Computed values

In₄AsP₃ (I4̄2m, no. 121), temperature: 300 by HSE06 -> lattice thermal conductivity along the most conductive direction at 300 K from the Boltzmann transport equation with HSE06 46.37 W/mK, direction-averaged LTC in the isotopically pure limit at 300 K (phonon BTE at the HSE06 level) 46.20 W/mK, proportion of heat-carrying phonon scattering due to 4-phonon interactions at 300 K (Peierls-Boltzmann equation, HSE06 hybrid functional) 23.7 %, HSE06 BTE mean free path Λ_50 at 50% thermal conductivity accumulation at 300 K 912.8 nm, aa component of the lattice thermal conductivity tensor at 300 K (phonon Boltzmann equation, DFT-HSE06) 46.37 W/mK, BTE-calculated LTC along the b axis at 300 K using HSE06 46.37 W/mK